Crystal  Space group  Case  Method  Remark  Result
gaseous SiMe2(SH)  -  name: dimethyl(sulfanyl)silicon  G0W0@ωB97X-D3(BJ)//ωB97X-D3(BJ)  not checked against measurements  binding energy of occupied level 1, counted from the highest, with levels of like energy grouped 7.7 eV; binding energy of occupied level 2, counted from the highest, with levels of like energy grouped 9.8 eV; binding energy of occupied level 3, counted from the highest, with levels of like energy grouped 10.2 eV; binding energy of occupied level 4, counted from the highest, with levels of like energy grouped 11.1 eV; binding energy of occupied level 5, counted from the highest, with levels of like energy grouped 11.5 eV; binding energy of occupied level 6, counted from the highest, with levels of like energy grouped 11.5 eV
surface step SiI3N(C(CH3)(NCH(CH3)2))(CH(CH3)2)* → SiI3* + iPr-amd* on Ni/Si-terminated NiSi (010) (cell setting b < a < c)  -  iPr-amd: N,N'-diisopropylacetamidinate  optB88-vdW//rev-vdW-DF2  the same calculation in rev-vdW-DF2 missed its lab check; the surface itself rearranges; a lower, chelated state may have been missed; a lower path, on which other bonds change too, may exist; only an estimate, as no saddle converged; further bonds break past the saddle  barrier height from the adsorbed reactant to the transition state 0.70 eV
oxidation of the Si-Si bond of cluster-model silicon, SiH3-SiH3, by the HO2⁻ ion in water  -  6 additional explicit water molecules, 1 M etchant, stepwise oxidation  r2SCAN-D4/SMD//B3LYP-D4  this method missed its lab check  Gibbs energy of activation at 25 °C taken as the largest increase from the reactants or any preceding minimum 35.6 kJ mol⁻¹; decadic logarithm of the Eyring–Polanyi rate per bond in s⁻¹ at 25 °C with etchant at 1 mol dm⁻³ 6.6
α-Al2O3  -  Ga–N defect pair (GaAl–NO), charge +2, spin 1/2, about C1 symmetry, nucleus: Al with 5 O at 1.84 to 1.96 Å and 1 N at 2.10 Å, 2.1 Å from the atom with the most spin  r2SCAN on HSE06 geometries  -  e²qQ/h of ²⁷Al 4.32 MHz; N↑ − N↓ in the atom's Voronoi cell 0.002 electrons
h-BN-like ZnO with 25% Be substitution on the cation sublattice, layers constrained to be planar  -  Zn36Be12O48 SQS supercell, one configuration, coherent with wurtzite (0001) at -1% biaxial strain  DFT-r2SCAN  not checked against measurements  film energy relative to the wurtzite-type film 249.9 meV per formula unit
amorphous In-Ga oxide (In:Ga = 2:1)  -  O atom (bonded to 3 Ga; 3.67 Å from the defect) at interstitial H (charge +1; as a hydroxyl; nearest metals In at 2.4 Å, In at 2.4 Å, In at 3.0 Å, Ga at 3.1 Å and Ga at 3.1 Å)  DFT-r2SCAN  such values missed their lab check; a learned potential made the glass  oxygen-17 quadrupolar coupling C_Q 4.92 MHz; η (EFG) 0.12
monoclinic HfO2  P21/c  S on O's site next to Sn on Hf's site, in its lowest form at each charge  DFT-HSE06  not checked against measurements  lowest principal value of the elastic dipole tensor for q = -2, EF = E_VBM (positive = expansive) 11.9 eV; middle principal elastic dipole moment at charge -2, Fermi level at VBM (sign convention: positive expands the crystal) 27.6 eV; elastic dipole tensor, max. principal value (q = -2, EF at VBM, > 0 for expansion) 40.8 eV
Si(100)-(2×1), with one OH and one H on each dimer, and every OH on the same side of the row  -  band of the symmetric Mo-O stretch of O bonded to Mo (one mode per cell) at the reacting site before the step O-H* + O-MoO2Cl* → (O)2MoO2* + HCl (earlier: MoO2Cl2 binds at O-H and loses Cl as HCl), 1.2 nm² cell  DFT-PBEsol  another conformer than in r2SCAN+rVV10  mean length of the bonds involved in the stretch 1.691 Å
NH3* + O* → NH2* + OH* over the Mo/Si-terminated (110) face of tetragonal MoSi2  -  -  harmonic transition-state theory on r2SCAN+rVV10//rev-vdW-DF2  the same calculation in rev-vdW-DF2 missed its lab check on barriers  lg(kf/s⁻¹) at 200 °C, site-normalised, unit coverages 1.7; lg(kf/s⁻¹) at 300 °C, site-normalised, unit coverages 3.4; lg(kf/s⁻¹) at 400 °C, site-normalised, unit coverages 4.6; log10 of the reverse reaction rate per site in s⁻¹ at unit coverages and 300 °C 8.7
parallel bilayer of CdI2-type ZnBr2 on ZrSe2, strained to a common lattice, AbC BcA stacked  -  bottom-up stacking notation, uppercase anions, strained into a commensurate 1×1 cell  HSE06 on r2SCAN+rVV10 geometries  not checked against measurements  Γ-point valence band edge referenced to the upper vacuum level -6.072 eV; contribution of layer 1 from the bottom to the valence band maximum 100 %; contribution of layer 2 from the bottom to the valence band maximum 0.00 %; conduction band edge at M with respect to the vacuum level above the slab -4.985 eV; layer-resolved CBM weight (layer 1, numbered bottom to top) 100 %; layer-resolved CBM weight (layer 2, numbered bottom to top) 0.00 %
beta-Ga2O3  C2/m  C on O's site next to a vacancy of O, on the O site with 3 Ga neighbours at a mean 1.91 Å and the O site with 4 Ga neighbours at a mean 2.01 Å, net spin 0 μB at charge +2 and 1 μB at charge +1, in a metastable form at charge +2  DFT-r2SCAN  one charge is never the lowest (negative U); such energies were too low in their lab check  vertical emission energy for radiative capture of an electron by the defect in charge state +2 1.26 eV; vertical photoionization energy for electron emission from charge state +1 2.94 eV
amorphous indium gallium oxide with an atomic In:Ga ratio of 1:2  -  In atom (bonded to 5 O and 1 H; to 5 O without the defect; 2.07 Å from the defect) at interstitial H (charge -1; as H on metal; nearest metals Ga at 1.6 Å, In at 2.1 Å, Ga at 2.8 Å, Ga at 2.8 Å and Ga at 2.8 Å)  LAK on r2SCAN geometries  such values missed their lab check, which had only other elements; a learned potential made the glass; usually not the lowest form at this charge  ¹¹⁵In quadrupolar coupling constant C_Q 123 MHz
β-Si3N4(0001) surface terminated with 6.0 NH2 and 6.0 NH per nm²  -  band of the umbrella of CH3 bonded to C (2 modes per cell) at the reacting site after the step Ru(dmbd)(CO)3 → Ru(dmbd)(CO)2* + CO (dmbd = 2,3-dimethylbutadiene), supercell cross-section 1.5 nm²  rev-vdW-DF2  not checked against measurements; the product may have lower forms  infrared intensity per cell for polarization perpendicular to the surface 3.3 km/mol
O_i near the a-Al2O3/a-SiO2 interface  -  2.6 Å deep in a-Al2O3 from interface 1, coordination 1 Al + 1 Si (q = +1), 1 Al + 1 Si (q = -2)  DFT-HSE06  one site in one model; the defect moves or rebonds away from this site; its depth differs with its charge  spin-only total magnetic moment of the supercell, charge state -2 0.00 Bohr magnetons; d(O–Si), shortest bond of the O atom, q = -2 1.588 Å; IAO partial charge on O (charge state -2) -0.93 e
interstitial Ge in amorphous Ru50Zr50  -  largest interstitial voids as initial sites, relaxed, arithmetic mean over sites  DFT-r2SCAN  this method missed its lab check; a learned potential made the glass; single hops understate the barrier to diffusion  smallest single-jump activation barrier 1.18 eV
rutile TiO2  -  F dopant on an O site (FO), spin-polarized, total moment 0 μB at charge state +1 and 1 μB at charge state 0  HISS  depends on the cell's size  mass-weighted structural difference ΔQ = (Σ mi ΔR_i²)^½ between charge states +1 and 0 1.91 amu^½ Å; ΔR_max between charge states +1 and 0 0.13 Å
GeTe  R3m  polar rhombohedral structure, shear on the (10-11) plane along [-12-10], other stress components relaxed  DFT-PBEsol  -  true shear stress at a shear strain of 1.4% 0.67 GPa; true shear stress at a shear strain of 2.4% 1.16 GPa; true shear stress at a shear strain of 3% 1.41 GPa; true shear stress at a shear strain of 3.5% 1.59 GPa
a-WO3  -  reaction W-O + H2S → W-SH + H-O of one molecule with one W-O bond, single typical site: bond length 1.81 Å, W under attack with 4 O neighbors, departing O with 2 W neighbors and a bond angle of 124°  PBE0-D3(BJ) on r2SCAN+rVV10 geometries  the same calculation in r2SCAN+rVV10 missed its lab check on reaction energies; a learned potential made the glass; its cells are open ones, with large voids; the search is unsure in glasses with a metal; the attacked bond doesn't fully break  E(product) − E(empty glass) − E(free molecule) 0.18 eV
gas-phase protolysis Ru(MeCp)2 + N2H4 → Ru(NH2NH)(MeCp) + MeCpH  -  MeCpH: 1-methylcyclopentadiene  transition-state theory with Eckart tunneling on ωB97M-V//ωB97X-D3(BJ)  this method missed its lab check on rates; part of the path wasn't followed, so the barrier may be higher  log10 of the high-pressure-limit rate constant (cm³ molecule⁻¹ s⁻¹) at 100 °C -43.2; log10 of the high-pressure-limit rate constant (cm³ molecule⁻¹ s⁻¹) at 200 °C -37.2; log10 of the high-pressure-limit rate constant (cm³ molecule⁻¹ s⁻¹) at 300 °C -33.2; log10 of the high-pressure-limit rate constant (cm³ molecule⁻¹ s⁻¹) at 400 °C -30.4
amorphous In-Ga-Zn-O (In:Ga:Zn = 1:3:6)  -  Zn atom (bonded to 4 O; 3.47 Å from the defect) (the higher in shift of 2 such) at an O vacancy holding one H (charge -1; as H on metal; the missing O was bonded to 1 Ga and 3 Zn; nearest metals Zn at 1.5 Å, Ga at 1.7 Å, Zn at 2.0 Å, Zn at 2.3 Å and Ga at 3.5 Å)  DFT-r2SCAN  not checked against measurements; a learned potential made the glass; metals trap two of the electrons, and in HSE06 such forms are almost never as stable as charge +1; without the cell's charged background, about 0.2 eV higher per unit of positive charge; with the core hole its sign may differ  initial-state contribution to the Zn 1s binding energy shift from the average over Zn atoms in the defect-free film 0.11 eV; defect-induced initial-state shift in the Zn 1s binding energy of the same atom -0.14 eV
hydroxylated (101) face of α-cristobalite SiO2 with 4.9 OH nm⁻² present as single silanols  -  band of the O-H stretch of OH bonded to Hf (the highest in wavenumber of 3 such; one mode per cell) at the reacting site before the step Hf-O-H* + Zr(NMe2)4 → Hf-O-Zr(NMe2)3* + HNMe2 (earlier: HfCl4 binds at O-H and loses Cl as HCl, then H2O replaces the grafted group's Cl with OH, releasing HCl (three times)), supercell cross-section 1.6 nm²  rev-vdW-DF2  -  mean length of the bonds involved in the stretch 0.964 Å
Si2N2O  -  N recoil, sinoite (c < b < a), bonded to 3 Si, 200-atom model, 0 K, kick ~3° from [100], 59° from aiming at a bonded neighbour, trajectory line 1.1 Å from the O atom 2.5 Å ahead, 18.8 eV knock-on, one trajectory  RPBE on r2SCAN geometries  not checked against measurements  stored energy of the relaxed damage 9.56 eV
InN (10-10) surface, otherwise clean  -  reaction CH3* → CH2* + H* (decomposition of an adsorbed fragment; the group's H moves to a surface N atom that is three or more bonds from its site, and its C atom bonds to a surface In atom that is two bonds from its site) at two bonded surface atoms (In-CH3 and N-H), periodic surface cell, 1.61 nm²  RPBE//r2SCAN+rVV10  r2SCAN+rVV10 missed its lab check on barriers; its electronic state is in doubt; the path was followed in a higher electronic state  activation barrier 1.32 eV; reverse reaction barrier 1.08 eV
third transition state in the aqueous cleavage of the Si-Si bond of SiH(OH)-Si on an edge of a ten-atom cage cut from silicon and capped with H, as on a (100) face (a cluster model of silicon) by water (helped by H3PO4)  -  3 further explicit waters, etchant at 1 mol/L, associative path; at this point: 2 H transfers  B3LYP-D4/C-PCM  -  silicon–silicon separation along the bond to the leaving group 4.213 Å; imaginary frequency magnitude 787 cm^-1
tetragonal (P42/nmc) ZrO2 with Ca on 6.25% of the cation sites and Nb on 12.5% of the cation sites  -  stress-free, one quasi-random Zr26Nb4Ca2O64 cell  DFT (LDA)  not checked against measurements; the cell is held, and may deform if free  direction-averaged optical permittivity 5.71
HCOOH(ads) → HCOO(ads) + H(ads) on Ru(10-15) with 0.6 nm⁻² of preadsorbed para-cymene  -  1.69 nm² cell, cymene: p-cymene  r2SCAN+rVV10//rev-vdW-DF2  the same calculation in rev-vdW-DF2 missed its lab check on clean surfaces' barriers; the search may have missed a lower arrangement of the layer; the clean surface's value is doubtful; the clean surface's cell may differ in width  transition-state energy relative to that on the clean surface, both referenced to the gas phase -0.07 eV
defect complex of an oxygen vacancy and an added nitrogen atom near the a-Al2O3/a-InGaZnO4 heterointerface  -  distance from interface 2 into the amorphous Al2O3: 2.0 Å  HISS  one site in one model; a lower structure may be missing; the passivant doesn't stay bonded at the defect; includes a wider rearrangement of the stack; an unsure charge correction; its depth differs with its charge; not checked against measurements  passivation reaction energy at the midgap Fermi level of amorphous InGaZnO4, chemical potential set by N2 molecules (negative if exothermic) 2.96 eV; E_reaction (passivation by NH3, −3/2 H2) at EF = E_midgap of a-InGaZnO4, negative for exothermic 4.18 eV
Ge dangling bond (backed by two Ge and one Si) with N in place of the Ge near the interface of SiO2 on relaxed Si0.25Ge0.75(001)  -  d_int = 0.5 Å (in Si0.25Ge0.75, from interface #2)  HISS  one site in one model; shallow levels aren't counted  charge state stable throughout the band gap of Si0.25Ge0.75 0.00 e
cubic diamond (C)  -  substitutional Li (LiC), charge -1, spin 1, about Cs symmetry, nucleus: C with 3 C at 1.47 to 1.49 Å and 1 Li at 1.68 Å, 2.85 Å from the atom with the most spin  DFT-HSE06  -  smallest-magnitude principal component of the carbon-13 HFC tensor 6.38 MHz; ¹³C hyperfine principal value A2 (intermediate in magnitude) 6.57 MHz; largest-magnitude principal value of the ¹³C hyperfine tensor 28.6 MHz; core-polarization contribution to the ¹³C isotropic hyperfine coupling constant -8.21 MHz
4H-SiC(000-1) surface with every top-layer C capped by one H, after 12.2 H per nm² are exchanged for F  -  removal of one surface atom as CF4(g), 0.98 nm^2 surface supercell  HSE06//r2SCAN+rVV10  not checked against measurements; a rebuilt layer, which a real surface needn't reach; an upper bound; on the hexagonally stacked one of this polytype's two terraces  energy required for removal at the least strongly held site found, any ligands being taken from the surface 13.20 eV
Br diffusion along the Σ11 (113)[1-10] symmetric tilt grain boundary in fcc Rh  -  -  DFT-r2SCAN  this method missed its lab check  diffusion barrier of the Br_RhV_Rh pair along [1-10] 1.82 eV; diffusion barrier of the Br_RhV_Rh pair along [33-2] 2.47 eV; energy barrier for Br interstitial or interstitialcy migration along [1-10] 0.90 eV; energy barrier for Br interstitial or interstitialcy migration along [33-2] 1.37 eV
bare Al(111)  -  F atom (bonded to W, and to Al of the surface; one of 3 alike) of intact adsorbed WF6, coverage 0.91 per nm²  RPBE ΔSCF on r2SCAN+rVV10 geometries  not checked against measurements; partly dissociated, with a bond stretched by over 18%; at best metastable, as a reacted form is lower  BE(F 1s) + Φ(adsorbate-free surface) − BE(F 1s, F bonded to W in WF6 gas) -4.15 eV